First-principles data

compound; space group; system; method; result
orthorhombic Ca2CdAs2; #36; valence-band holes; r²SCAN + spin-orbit coupling; "max. power factor/τ (Seebeck magnitude ≥ 100 μV/K, T = 300 K) 4.4 ×10¹⁰ W/(m K² s); max. power factor/τ (Seebeck magnitude ≥ 100 μV/K, T = 600 K) 16 ×10¹⁰ W/(m K² s)"
tetragonal AgCu2VSe4; #111; valence-band holes; HSE06 + spin-orbit coupling; "max. power factor/τ (T = 300 K) 13 ×10¹⁰ W/(m K² s); max. power factor/τ (T = 600 K) 32 ×10¹⁰ W/(m K² s); max. power factor/τ (T = 900 K) 50 ×10¹⁰ W/(m K² s)"
half-Heusler HfCoBi; -; -; DFT (r2SCAN); "Kurtz–Perry effective second-harmonic generation coefficient dKP 115 pm/V; maximum SHG coefficient d for parallel pump and harmonic polarizations 157 pm/V; refractive index 4.267; Miller coefficient 0.023 pm/V"
monoclinic LiAg3Ru2O6; #12; for T = 600 K; DFT (r2SCAN); "grain-interior phonon thermal conductivity parallel to a at 100 nm grain size 2.4 W/m-K; grain-interior phonon thermal conductivity parallel to b at 100 nm grain size 2.3 W/m-K; κL along c in a single 100 nm grain 4.5 W/m-K"